Calculated properties

formula  symmetry  functional  plasma frequency [eV]  Fermi-surface rms average of vF [×10⁵ m/s]  λ × ρ0 [×10⁻¹⁶ Ω m²]  ωp,min [eV]  maximum Drude plasma frequency [eV]  ρ × λ (best axis) [×10⁻¹⁶ Ω m²]
ScZn11  #141  DFT (r2SCAN)  3.86  6.10  21.7  3.55  4.42  17.2